Computed values

Formula & Symmetry & Case & Method & Remark & Highest-frequency Γ mode without LO–TO splitting [cm^-1] \\
\hline
Nb$_3$Pt$_4$ & I4/mmm & - & MACE-MPA-0 (machine-learned potential) & without LO-TO splitting & 171 \\
LaHBrI & R3m & - & rVV10 & without LO-TO splitting & 931 \\
LiInO2 & I41/amd & - & GGA-PBEsol & without LO-TO splitting & 544 \\
Hf3CO2 & Immm & -1% biaxial strain in the (001) plane & r²SCAN & without LO-TO splitting & 721 \\
IrAg$_7$ & Fm-3m & - & HSE & without LO-TO splitting & 179 \\
Zr$_3$As$_4$ & I-43d & - & GGA-PBEsol & without LO-TO splitting & 237 \\
Cs2AgRhCl6 & P-3m1 & -1% biaxial strain in the (10-10) plane & r²SCAN & without LO-TO splitting & 298 \\
yttrium oxyorthogermanate & Cmc2$_1$ & +1% (001) biaxial strain & GGA-PBEsol & without LO-TO splitting & 801 \\
Cd$_2$Sn$_2$As$_2$BiSb & C2 & +2.4% strain along the [100] axis, no transverse cell relaxation & GGA-PBEsol & without LO-TO splitting & 193 \\
GeAs4STe6 & P-3m1 & - & r2SCAN+rVV10 & without LO-TO splitting & 237 \\
Sr3Ga2Se6 & I4/mmm & - & HSE & without LO-TO splitting & 292 \\
BaSrSn & F-43m & - & AM05 & without LO-TO splitting & 103 \\
Ga4AlN4As & I-4m2 & - & GGA-PBEsol & without LO-TO splitting & 654 \\
SrCoO$_6$I & P312 & - & PBEsol+U & without LO-TO splitting & 693 \\
Au$_2$In$_2$TeSe$_3$ & C2 & - & GGA-PBEsol & without LO-TO splitting & 218 \\
Sn$_4$PbSe$_5$ & I4/m & - & r²SCAN & without LO-TO splitting & 129 \\